Q: What does r2SCAN+rVV10 give for InCu₂Te₃ [Imm2]?
A: The CIE L* is 60, the CIELAB a* is -3, the CIELAB b* is 3 and the chroma (C*ab) is 4.